α-Cu₃V₂O₈ | PBEsol | average DOS within approximately ±0.4 eV of the Fermi level: 0.319 states/eV per atom | spin polarization near EF: -37.30 % | highest spin moment of any atom: 0.505 μB
Y4Ni3Bi8 (P-4m2) | r²SCAN+rVV10 | average DOS within approximately ±0.4 eV of the Fermi level: 0.538 states/eV per atom
Sc₂Zr₃TiNb₂C₈ (C2/m, monoclinic) | HSE12s+SOC | average DOS within approximately ±0.4 eV of the Fermi level: 0.131 states/eV per atom
Ti2GaC MAX phase (P63/mmc), V substituting for Ga, 12.5% V | r2SCAN | average DOS within approximately ±0.4 eV of the Fermi level: 0.450 states/eV per atom | spin polarization near EF: 5.22 % | total spin moment ms of the cell: 2.998 μB | highest spin moment of any atom: 2.271 μB
Ni2B (Fm-3m) | r2SCAN | average DOS within approximately ±0.4 eV of the Fermi level: 0.393 states/eV per atom
AuCu2InS4 (I-42m), neutral Au vacancy, 32-atom cell | rev-vdW-DF2 (remark: doubtful: the average over energy may be far from the value at the Fermi level itself, and can even change the other way) | average DOS within approximately ±0.4 eV of the Fermi level: 0.643 states/eV per atom
Pt₂AuZn₇ (P3m1, trigonal), Al-for-Pt substitution (AlPt) (8-fold site), 1-in-6 replacement | HSE06 (remark: doubtful) | average DOS within approximately ±0.4 eV of the Fermi level: 0.249 states/eV per atom
Ta2W3S5Se5 (Cm) | rVV10 | average DOS within approximately ±0.4 eV of the Fermi level: 0.278 states/eV per atom
IrW₃O₈ (Immm, orthorhombic) | vdW-DF-cx | average DOS within approximately ±0.4 eV of the Fermi level: 0.489 states/eV per atom
LaYNi₄Ga₂ (P-6m2, hexagonal), Zn-for-Ni substitution (ZnNi) (next to 3 Ga, 1 La, 3 Ni and 3 Y), 1-in-16 replacement | TM | average DOS within approximately ±0.4 eV of the Fermi level: 0.668 states/eV per atom
Ca₃InNSb₂ (Immm, orthorhombic), neutral antisite Sb on the In sublattice (SbIn), calculated in a cell of 35 atoms | HISS | average DOS within approximately ±0.4 eV of the Fermi level: 0.044 states/eV per atom
Zr₃Pd₅ (P4/mmm, tetragonal), neutral antisite Zr on the Pd sublattice (ZrPd) (site 2 of 3), calculated in a cell of 32 atoms | HSE06 | average DOS within approximately ±0.4 eV of the Fermi level: 0.511 states/eV per atom
La₃ZnO₆ (Cmc2₁, orthorhombic) | r²SCAN+SOC | average DOS within approximately ±0.4 eV of the Fermi level: 0.891 states/eV per atom
Au7In6Sb2 (P-3m1) | SOGGA | average DOS within approximately ±0.4 eV of the Fermi level: 0.397 states/eV per atom
La₂Co₅B₄ (Fmmm, orthorhombic), Zn-for-Co substitution (ZnCo) (site 2 of 3), 1-in-15 replacement | PBEsol | average DOS within approximately ±0.4 eV of the Fermi level: 0.507 states/eV per atom
Fe₁₃Co₃ (P4/mmm, tetragonal) | HSE06 | average DOS within approximately ±0.4 eV of the Fermi level: 0.408 states/eV per atom | spin polarization near EF: -47.99 % | highest spin moment of any atom: 3.089 μB
pyrite-type PdSe₂, Co-for-Pd substitution (CoPd), Co doping level: 25% | LDA | average DOS within approximately ±0.4 eV of the Fermi level: 0.618 states/eV per atom
V₂CrS₆ (P-1, triclinic), Mo-for-Cr substitution (Mo_Cr), 1-in-4 replacement | SOGGA11 | average DOS within approximately ±0.4 eV of the Fermi level: 0.516 states/eV per atom | spin polarization near EF: -6.85 % | total spin moment ms of the cell: 5.122 μB | highest spin moment of any atom: 2.058 μB
V₃B₂ (P4/mbm, tetragonal), Br-for-B substitution (Br_B), 1-in-12 replacement | OFR2 | average DOS within approximately ±0.4 eV of the Fermi level: 0.393 states/eV per atom
Sc₆InS₄ (P2₁/m, monoclinic), neutral native Sc interstitial (Scᵢ), calculated in a cell of 44 atoms | LDA | average DOS within approximately ±0.4 eV of the Fermi level: 0.630 states/eV per atom
Nb₃Cr (Fm-3m, cubic), neutral antisite Nb on the Cr sublattice (NbCr), calculated in a cell of 32 atoms | TM | average DOS within approximately ±0.4 eV of the Fermi level: 1.261 states/eV per atom
TaSi₂ (P3₁12, trigonal), Co-for-Ta substitution (CoTa), 1-in-9 replacement | GAM | average DOS within approximately ±0.4 eV of the Fermi level: 0.318 states/eV per atom
Zr2Ti3Ir (R-3m), Hf substituting for Ti, 1 in 12 | HSE06 | average DOS within approximately ±0.4 eV of the Fermi level: 0.902 states/eV per atom
PdCr₂Te₄ (I4₁/amd, tetragonal), Ni-for-Cr substitution (NiCr), 1-in-8 replacement | BLYP | average DOS within approximately ±0.4 eV of the Fermi level: 0.479 states/eV per atom | spin polarization near EF: 13.23 % | total spin moment ms of the cell: 18.49 μB | highest spin moment of any atom: 3.102 μB
Zr₆Ti₁₂O (R-3m, rhombohedral) | HISS | average DOS within approximately ±0.4 eV of the Fermi level: 0.632 states/eV per atom
CeCo₃B₂ (P6/mmm, hexagonal), neutral antisite Co on the B sublattice (CoB), calculated in a cell of 36 atoms | r2SCAN | average DOS within approximately ±0.4 eV of the Fermi level: 0.678 states/eV per atom
Mg4Sc5Ni (P4/mmm), Cd substituting for Mg (site 1 of 2), 12.5% Cd | PBEsol | average DOS within approximately ±0.4 eV of the Fermi level: 1.006 states/eV per atom
YGeS (I4/mmm, tetragonal) | HISS | average DOS within approximately ±0.4 eV of the Fermi level: 0.266 states/eV per atom
CaYAgAl (F-43m), neutral Y vacancy, 32-atom cell | r2SCAN | average DOS within approximately ±0.4 eV of the Fermi level: 0.573 states/eV per atom
RuNi₄ (I4/m, tetragonal), neutral C interstitial (Cᵢ), calculated in a cell of 30 atoms | AM05 (remark: doubtful: the average over energy may be far from the value at the Fermi level itself, and can even change the other way) | average DOS within approximately ±0.4 eV of the Fermi level: 1.506 states/eV per atom
Sc₃RhGa₂ (P4/mmm, tetragonal), neutral antisite Sc on the Rh sublattice (ScRh), calculated in a cell of 24 atoms | HISS | average DOS within approximately ±0.4 eV of the Fermi level: 0.387 states/eV per atom
Sc₄Rh₂NiGa (R-3m, rhombohedral) | r2SCAN | average DOS within approximately ±0.4 eV of the Fermi level: 0.550 states/eV per atom